crystal & theory & κ_L along a at 300 K (BTE, r2SCAN) [W m-1 K-1] & phonon thermal conductivity along b at 300 K from r²SCAN Boltzmann transport calculations [W m-1 K-1] & κ_L along c at 300 K (r2SCAN-BTE) [W m-1 K-1] & MFP below which phonons contribute 50% of κ_lat at 300 K (r²SCAN, BTE) [nm] & average LTC at 300 K excluding isotope scattering, from r2SCAN Boltzmann transport calculations [W m-1 K-1] & proportion of heat-carrying phonon scattering due to four-phonon interactions in an r2SCAN BTE calculation at 300 K [%] \\
\hline
half-Heusler ThPtSn & DFT-r2SCAN & 4.09 & 4.09 & 4.09 & 17.5 & 4.16 & 10.0 \\